Calculated properties

revTPSS gives In3Ga3WO12 [R3] a directional harmonic mean hole mass ⟨1/m_h*⟩⁻¹ of 5.452 mₑ.